Simulation summary

crystal & system & method & remark & adsorption energy of the intact molecule, negative when bound [eV] \\
\hline
amorphous SiO2 with a methylated surface, used as a model of SiOCH, having 2.8 Si-CH3 and 1.4 OH per square nanometer & H2 adsorbed on a full inhibitor layer of butyl(dimethylamino)dimethylsilane (bound by SiMe2(nBu)(NMe2) + H* → SiC6H15* + C2H7N; 0.7 per nm²), A = 1.45 nm² per cell & ωB97M-V//r2SCAN+rVV10 & r2SCAN+rVV10 missed its lab check on layers' densities and losses; one patch of a glass that a learned potential made; the slab may have a lower form & -0.04 \\